DFT results

Task: estimate the DFT-r2SCAN result for β-phase Ga2O3 (C2/m) at a doping level of 3.2×10²¹ cm⁻³ (Mn substituting for 8.33% of the Ga atoms) (dopants: neutral and periodic, site neighbors: 6 O, lattice: undoped r2SCAN, site symmetry: m, SOC: off) (remark: not checked against measurements; another form is close in energy, and other methods may prefer it).
Answer: theoretical mean energy of the lowest majority-spin Mn d gap level relative to the VBM 1.78 eV, theoretical bottom of the lowest majority-spin Mn d level in the gap (above the valence band edge) 1.60 eV, theoretical top of the lowest majority-spin Mn-d gap state relative to the VBM 1.96 eV, occupation of the lowest majority-spin Mn d level in the band gap 100 % and share on Mn of the lowest majority-spin Mn d level in the gap 60 %

Task: estimate the PBEsol + non-self-consistent spin-orbit coupling on rescaled r²SCAN geometries result for a self-supporting film (orientation (100), thickness 0.45 nm) of cubic TaC (space group Fm-3m, #225) (number of atomic layers: 2, T: 300 K, transport axis: [001]) (remark: not checked against measurements).
Answer: ballistic Landauer conductance per width 5.84 G₀/nm, area-specific ballistic conductance G_bal/A 1.02 ×10¹⁵ S/m², bulk-normalized ballistic conductance per area 1.07 and fraction of bulk conductivity at the same constant scattering time 0.771

Q: What does rev-vdW-DF2 give for the band of the symmetric Mo-O stretch of O bonded to Mo (one mode per cell) at the reacting site before the step O-H* + O-MoO2Cl* → (O)2MoO2* + HCl (earlier: MoO2Cl2 binds at O-H and loses Cl as HCl) on amorphous InGaZnO4 surface carrying 6.9 × 10¹⁴ OH/cm² (simulation cell of 1.2 nm²) (remark: not checked against measurements; one small patch, and a learned potential made the glass)?
A: The out-of-plane IR intensity per cell is 33 km/mol.

Q: What does HSE06 on r²SCAN geometries give for an O atom (bonded to 1 In, 1 Ga and 1 Zn at 1.89 to 2.10 Å) in a-In–Ga–Zn–O with cation ratio In:Ga:Zn = 2:1:3 (defect-free quenched configuration #5) (remark: such values missed their lab check; a learned potential made the glass)?
A: The ¹⁷O quadrupole coupling C_Q (eQV_zz/h) is 5.42 MHz.

Q: What does optB88-vdW on rev-vdW-DF2 geometries give for an ordered monolayer of the phosphonic acid C11H23O3P (R-PO(OH)2 → RPO3H* + ½ H2, R = undec-10-enyl) on W(110) (clean surface) (4.72 molecules/nm², 1 per cell) (remark: this kind of calculation missed its lab check; such changes were mostly too negative; noisy by about 0.05 eV)?
A: The work function shift ΔΦ on coating is -2.74 eV.

Q: What does transition-state theory on rev-vdW-DF2 with r²SCAN+rVV10's prefactor give for a single antimony adatom on a bare AlN(10-10) surface (remark: the same calculation in r2SCAN+rVV10 missed its lab check on barriers)?
A: The rate constant k_hop(25 °C) per path, easiest direction is 300 s⁻¹, the rate constant k_hop(100 °C) per path, easiest direction is 29000 s⁻¹, the rate constant k_hop(250 °C) per path, easiest direction is 5.4e+06 s⁻¹ and the rate constant k_hop(400 °C) per path, easiest direction is 9.7e+07 s⁻¹.

Q: What does DFT-PBEsol give for diffusion of the pair of substitutional Sb and a vacancy on Si sites along the (112)[1-10] symmetric tilt grain boundary in C11b MoSi2 (remark: not checked against measurements)?
A: The migration barrier along [1-10] is 2.95 eV, the migration barrier along [11-1] is 4.25 eV, the minimum migration barrier over directions, relative to the bulk value is 1.97 eV and the migration barrier in the easiest direction minus the bulk's, plus the segregation energy is -1.26 eV.

Task: estimate the DD-PBE0 on HSE06 geometries result for Li on Ga's site in zinc-blende GaP (space group F-43m) (charge -1, spin 1/2, about C3v symmetry, nucleus: Ga with 4 P at 2.31 to 2.38 Å, 4.6 Å from the atom with the most spin, mean of 6 alike) (remark: the isotropic part lacks core polarization).
Answer: ⁶⁹Ga isotropic hyperfine coupling -7.64 MHz and Ga-69 dipolar hyperfine constant A_dip (A∥ = A_iso + 2A_dip) -0.22 MHz

Task: estimate the DFT-r2SCAN result for an O atom (bonded to 3 In; 1.95 Å from the defect) at interstitial H (charge +1; as a hydroxyl; nearest metals In at 2.7 Å, In at 2.8 Å, Zn at 2.8 Å, In at 2.9 Å and In at 3.1 Å) in amorphous ternary oxide containing indium and zinc in a mole ratio of 2 to 1 (remark: not checked against measurements; a learned potential made the glass; without the cell's charged background, about 0.2 eV higher per unit of positive charge; with the core hole its sign may differ).
Answer: initial-state O 1s binding energy relative to the average for oxygen in the defect-free film 0.04 eV and defect-induced initial-state shift in the O 1s binding energy of the same atom 0.18 eV

Task: estimate the LAK on r²SCAN geometries result for a Ga atom (bonded to 5 O; 2.98 Å from the defect) at interstitial H (charge -1; as a hydroxyl; nearest metals Zn at 2.5 Å, Zn at 2.6 Å, Zn at 3.0 Å, Ga at 3.0 Å and Zn at 3.2 Å) in amorphous ternary oxide containing gallium and zinc in a mole ratio of 1 to 1 (remark: such values missed their lab check; a learned potential made the glass; metals trap two of the electrons).
Answer: gallium-71 quadrupolar coupling C_Q 21.8 MHz

Q: What does RPBE//rev-vdW-DF2 give for CH3CH2I* dissociation to CH3CHI* + H* on CO/Rh(111) with 9.9 CO species/nm² (A = 1.01 nm²) (remark: the clean surface's value is doubtful)?
A: The ETS(covered) − ETS(clean), both relative to the gas phase is 2.24 eV.

Q: What does r²SCAN+rVV10 give for the band of the O-H stretch of OH bonded to two Al (2 modes per cell) at the reacting site before the step O-H* + (O)2HfCl2* → (O)3HfCl* + HCl (earlier: HfCl4 binds at O-H and loses Cl as HCl, then the grafted group loses Cl as HCl to another O-H) on hydroxyl-covered (0001) face of alpha-Al2O3 with 15.3 bridged OH groups/nm² (simulation cell of 1.4 nm²) (remark: such values missed their lab check in r2SCAN+rVV10)?
A: The harmonic wavenumber of the lowest mode in the band is 3778 cm-1 and the position of the band's highest-lying mode in the harmonic approximation is 3806 cm-1.

Q: What does DFT-r2SCAN give for the Mn-Cl pair (Mn on Cu's site and Cl on Cu's site) in Cu (space group Fm-3m) (108-site supercell, 4.44 Å apart, on lattice sites 4.37 Å apart, sharing 2 host neighbours)?
A: The shortest Cl-Cu interatomic distance is 2.58 Å and the displacement of Cl from the ideal lattice site is 0.05 Å.

Q: What does r²SCAN+rVV10 give for the reaction Y-O + NH3 → Y-NH2 + H-O of one molecule with one Y-O bond in non-crystalline Y2O3 (at one 2.33 Å bond picked for a low product, with the attacked Y bonded to 7 O, and the leaving O to 4 Y at angles of 103°, 132° and 139° to the bond, in the product) (remark: a learned potential made the glass; other bonds change too)?
A: The q_Bader(attacked Y) is 2.22 e, the Bader charge q(O) of the leaving atom is -1.43 e, the partial charge (Bader) on the molecule's N is -1.52 e and the AIM charge on the hydrogen atom being transferred is 0.62 e.

Task: estimate the PBEsol ΔSCF on r²SCAN+rVV10 geometries result for a Cl atom (bonded to Zn of the surface; accepting 2 H bonds from O) of reacted MoO2Cl2 (split into ClHMoO3 (with OH from the slab, with no bond to the surface) and Cl (on Zn)) on ZnO(10-10) (wurtzite), hydroxylated, with 3.0 terminal OH/nm², 3.0 bridging OH/nm² and 3.0 H2O/nm² (at a coverage of 0.75/nm²) (remark: not checked against measurements; other products may be lower).
Answer: Cl 2p3/2 core-level shift (CLS) from the line of Cl bound to Mo in gas-phase MoO2Cl2 -3.26 eV

Task: estimate the DFT-r2SCAN result for a self-supporting film (orientation (0001), thickness 0.22 nm) of hexagonal Re (space group P6_3/mmc, #194) (1 monolayer, 300 K, transport along [1-100]) (remark: not checked against measurements; the relaxation wasn't fully converged; magnetic here, unlike the bulk, perhaps spuriously).
Answer: G_ball/W (ΔEF = -0.2 eV) 8.88 G₀/nm, G_ball/W (ΔEF = -0.1 eV) 8.98 G₀/nm, G_ball/W (ΔEF = +0.1 eV) 9.17 G₀/nm and G_ball/W (ΔEF = +0.2 eV) 9.24 G₀/nm